- the gas-phase dissociative ionization e⁻ + SO(OH)2 → S(OH)2 + O⁺ + 2 e⁻, parent molecule: sulfurous acid: r2SCAN-D4//ωB97X-D3(BJ) (remark: not checked against measurements) thermodynamic threshold (T = 0 K) 18.79 eV
- free pair of neutral beryllium and strontium atoms, lowest state identified, atoms colliding head-on, vs. initial relative kinetic energy: scalar-relativistic ωB97M-V (remark: not checked against measurements) minimum approach distance at an energy of 1000 eV 0.3441 Å, minimum approach distance at an energy of 3000 eV 0.201 Å
- reaction Al(C2H5)3Cl* + TiCpCl2* → Ti(C2H5)CpCl2* + Al(C2H5)2Cl* on Al-terminated γ-TiAl(110): rev-vdW-DF2 (remark: this method missed its lab check; a lower path, on which other bonds change too, may exist; only an estimate, as no saddle converged; further bonds break past the saddle) activation barrier from reactants adsorbed at infinite separation 1.42 eV
- wurtzite GaN (P63mc), substitutional Ni impurity at the Ga site, charge -1, spin 1, about C1 symmetry, nucleus: Ga with 4 N at 1.90 to 1.96 Å, 3.15 Å from the atom with the most spin: r2SCAN on HSE06 geometries (remark: the isotropic part lacks core polarization; in a test radical the isotropic part was over 25% off the all-electron value) isotropic hf interaction constant a of ⁶⁹Ga 16.8 MHz, ⁶⁹Ga anisotropic hyperfine parameter b (A∥ = a + 2b) 1.05 MHz
- one Ru atom on free-standing pristine monolayer 1T-HfSe2: r2SCAN+rVV10 (remark: this method missed its lab check; may not be converged) binding energy at the most stable site, relative to the free atom (positive = bound) 4.33 eV, ETS (through-sheet penetration, free atom = 0) -2.61 eV, energy of the Ru atom at its global minimum site, bulk Ru as reference 2.34 eV, relative energy of the pass-through transition state (zero: Ru atom in its bulk) 4.07 eV
- hydroxylated monoclinic HfO2(-111) with terminal and bridging OH densities of 2.3 and 2.3 nm⁻² respectively, band of the O-C stretch of C bonded to Mo and O (the higher in wavenumber of 2 such; one mode per cell) at the reacting site after the step Mo(CO)6 → Mo(CO)5* + CO, simulation cell of 1.3 nm²: GGA-PBEsol (remark: the product may have lower forms) average length of the stretching bonds 1.171 Å
- bare Mo(110) surface, reaction Ru(EtCp)2 → C14H17Ru* + H* (by C-H scission; Ru(EtCp)2 = bis(ethylcyclopentadienyl)ruthenium) at a full inhibitor layer of 3-hexyne (bound by hexyne → C6H9* + ½ H2; 3.3 per nm²), less one molecule per cell,, supercell area of 1.54 nm²: r2SCAN+rVV10 interatomic distance between the reacting carbon and hydrogen atoms at the transition state 1.52 Å, interatomic distance between the reacting hydrogen and molybdenum atoms at the transition state 1.89 Å, interatomic distance between the reacting carbon and molybdenum atoms at the transition state 2.84 Å
- Sr2TiO4:La,Al (RP structure, 1 La_Sr and 1 Al_Ti per 4 f.u.), lowest-energy ordering found, stress-free Pmm2 structure: DD-PBE0 on r2SCAN+rVV10 geometries (remark: not checked against measurements) calculated Eg 3.74 eV